Calculated properties

1. P substituting for the Si of a Si dangling bond with three N back-bonds near the interface of Si3N4 on the polar faces of Al0.25Ga0.75N, 5.1 Å into amorphous Si3N4 from interface 2 (N face, (000-1), of Al0.25Ga0.75N): HSE06 (remark: one site in one model; this method missed its lab check) P-31 Fermi contact hyperfine constant A_iso of the most spin-polarized atom, charge state +1 1641.2 MHz